DFT results

Gd2ThFe9 [R3m, no. 160] / PBEsol+U (remark: doubtful: it includes the strain energy of another functional's geometry) / energy relative to the composition-weighted average of ThFe3 and GdFe3 in their R-3m forms -2.921 meV/atom